DFT results

Within r²SCAN, the (210) surface of Al1 Mg1 Si1 in Pnma, orthorhombic (remark: on (210), N next to Mg, H to Si) is found to have a barrier to splitting adsorbed NH3 in r2SCAN of 1.23 eV, a barrier to splitting gaseous NH3 in r2SCAN of 0.24 eV and a transition-state energy for splitting NH3 in r2SCAN of 0.237 eV.